Calculated properties

Within HSE06 on r2SCAN+rVV10 geometries, monoclinic (P21/c) Hf0.5Zr0.5O2 with Y on 6.25% of the cation sites, compensating vacancies on 1.56% of the O sites and uncompensated vacancies on 3.12% of the O sites (stress-free, one quasi-random Hf15Zr15Y2O61 cell) (remark: not checked against measurements; a structure wasn't relaxed in its final electronic state; an electronic state is unsure) is found to have a total energy relative to the ferroelectric orthorhombic phase (Pca21) of -45.7 meV per formula unit.